Simulation summary

* InGaZnO4 with an amorphous structure, O atom (bonded to 2 Ga and 1 Zn; to 2 Ga and 2 Zn without the defect; 3.68 Å from the defect) at an O vacancy (charge 0; the missing O was bonded to 2 In, 1 Ga and 1 Zn; nearest metals In at 2.1 Å, Zn at 2.2 Å, In at 2.3 Å, Ga at 2.4 Å and Zn at 3.3 Å): r2SCAN (remark: such values missed their lab check; a learned potential made the glass) C_Q(¹⁷O) 5.11 MHz, η (EFG) 0.33